{"compound": "slab model of the orthorhombic Pca21 Hf₀.₅Zr₀.₅O₂ (001) surface (free-standing, 6 cation layers)", "system": "polar axis c, Hf and Zr in alternate planes, 1×2 cell, with 2 × (OH⁻ added on the positive face and H⁺ added on the negative face), doped with 1 Ce for Hf per 53 Å² cell, dopants in the outermost cation layer at the polarization's positive face", "method": "r²SCAN+rVV10", "remark": "not checked against measurements", "avg. effective CN of Ce": 4.6, "average length of the bonds formed by cerium [Å]": 2.202, "avg. Ce partial charge (Bader) [e]": 2.35, "average change in the vectors between bonded atoms far from any dopant [Å]": 0.01}